Simulation summary

According to r²SCAN on a learned potential's paths, magnesium vacancy (V_Mg) diffusion in ordered Mg0.5Zn0.5O [Pmc21] (ion charge: 2, path: the easiest that leads in all three directions) has a migration barrier in all three directions by its own sites alone of 2.57 eV.